First-principles data

compound; space group; method; average plasma frequency [eV]
Sc2SbTe; R-3m; r2SCAN, from the Fermi surface; 3.94